Calculated properties

Task: estimate the B3LYP-D4/C-PCM with no outer waters result for aqueous [IrCl(OH)(H2O)4]⁺ (octahedral, singlet).
Answer: bond length from Ir to Cl 2.339 Å, bond length from Ir to hydroxide 1.999 Å, shortest bond length from Ir to water 2.069 Å and longest bond length from Ir to water 2.140 Å